Simulation summary

the gas-phase dissociative ionization e⁻ + V(vinyl)4 → V(vinyl)3 + C2H3⁺ + 2 e⁻ was studied in B2GP-PLYP-D3(BJ)//ωB97X-D3(BJ) (remark: not checked against measurements), where its reaction threshold energy from thermochemistry at 0 K equals 11.05 eV.

Within CCSD(T)//ωB97X-D3(BJ), the dissociative attachment of a free electron to TaCl3Br2 (gas phase, products TaCl2Br2⁻ and Cl) (remark: not checked against measurements) is found to have a reaction threshold energy from thermochemistry at 0 K of 1.58 eV.

the gas-phase electron-impact dissociative ionization e + Mn(CF3)(CO)5 → Mn(CF3)(CO)4⁺ + CO + 2e was studied in r2SCAN-D4//ωB97X-D3(BJ) (remark: not checked against measurements; the double hybrid and the other functionals disagree; a ground state's spin is unsure), where its reaction threshold energy from thermochemistry at 0 K equals 10.55 eV.

the gas-phase ion-pair formation e⁻ + Si(OMe)3(Me-amd) → Si(OMe)2(Me-amd)⁺ + OCH3⁻ + e⁻ (Me-amd: N,N'-dimethylacetamidinato) was studied in PBE0-D3(BJ)//ωB97X-D3(BJ) (remark: not checked against measurements), where its reaction threshold energy from thermochemistry at 0 K equals 7.37 eV.

Within B2GP-PLYP-D3(BJ)//ωB97X-D3(BJ), the gas-phase dissociative electron attachment e⁻ + Ge(NH2)(dmamp) → Ge(dmamp) + NH2⁻ (dmamp: 1-dimethylamino-2-methyl-2-propoxo) (remark: not checked against measurements) is found to have a reaction threshold energy from thermochemistry at 0 K of 2.84 eV.

the electron-impact fragmentation of Cr(CO)5(PF3) gas into the positive ion Cr(CO)5⁺ and the negative ion PF3⁻ was studied in B2GP-PLYP-D3(BJ)//ωB97X-D3(BJ) (remark: not checked against measurements; the double hybrid and the other functionals disagree; a ground state's spin is unsure), where its reaction threshold energy from thermochemistry at 0 K equals 11.27 eV.

Within ωB97M-V//ωB97X-D3(BJ), the gas-phase dissociative electron attachment e⁻ + WCl5(thf) → WCl5⁻ + THF (thf: tetrahydrofuran) (remark: not checked against measurements) is found to have a reaction threshold energy from thermochemistry at 0 K of -2.48 eV.

Within r2SCAN-D4//ωB97X-D3(BJ), the gas-phase dissociative ionization e⁻ + Te(NHMe)(NEtMe) → Te(NEtMe) + NHMe⁺ (rearranged) + 2 e⁻ (remark: not checked against measurements) is found to have a reaction threshold energy from thermochemistry at 0 K of 7.92 eV.

Within CCSD(T)//ωB97X-D3(BJ), the gas-phase dissociative ionization e⁻ + GeMe3(SMe) → GeMe2(SMe)⁺ + CH3 + 2 e⁻ (remark: not checked against measurements) is found to have a reaction threshold energy from thermochemistry at 0 K of 9.56 eV.

the gas-phase dissociative ionization e⁻ + Re(NMe2) → Re + NMe2⁺ (rearranged) + 2 e⁻ was studied in PBE0-D3(BJ)//ωB97X-D3(BJ) (remark: not checked against measurements), where its reaction threshold energy from thermochemistry at 0 K equals 8.19 eV.

Within PBE0-D3(BJ)//ωB97X-D3(BJ), the gas-phase dissociative electron attachment e⁻ + SiMe3(hfac) → SiMe3 + hfac⁻ (hfac: hexafluoroacetylacetonato) (remark: not checked against measurements) is found to have a reaction threshold energy from thermochemistry at 0 K of 0.42 eV.

the gas-phase ion-pair formation e⁻ + Mo(NtBu)Br → Mo(NtBu)⁺ + Br⁻ + e⁻ was studied in CCSD(T)//ωB97X-D3(BJ) (remark: not checked against measurements; some of this molecule's thresholds have a large triples correction), where its reaction threshold energy from thermochemistry at 0 K equals 7.12 eV.

the gas-phase dissociative ionization e⁻ + WCl5(SMe) → WCl5 + SMe⁺ (rearranged) + 2 e⁻ was studied in ωB97M-V//ωB97X-D3(BJ) (remark: not checked against measurements; far from the other functionals), where its reaction threshold energy from thermochemistry at 0 K equals 8.99 eV.

the gas-phase dissociative ionization e⁻ + SnH3(NEt2) → SnH3⁺ + NEt2 + 2 e⁻ was studied in CCSD(T)//ωB97X-D3(BJ) (remark: not checked against measurements), where its reaction threshold energy from thermochemistry at 0 K equals 10.24 eV.

the gas-phase dissociative ionization e⁻ + As(NMe2)3 → As(NMe2)2 + NMe2⁺ (rearranged) + 2 e⁻ was studied in PBE0-D3(BJ)//ωB97X-D3(BJ) (remark: not checked against measurements), where its reaction threshold energy from thermochemistry at 0 K equals 8.19 eV.

the gas-phase dissociative ionization e⁻ + Ag(MeCp) → Ag + MeCp⁺ + 2 e⁻ was studied in CCSD(T)//ωB97X-D3(BJ) (remark: not checked against measurements; a ground state's spin is unsure), where its reaction threshold energy from thermochemistry at 0 K equals 9.59 eV.